Crystal; Symmetry; Functional; Remark; ω_max(Γ) [cm-1]
TiCu; R-3m; MACE-MPA-0 (machine-learned potential); without LO-TO splitting; 241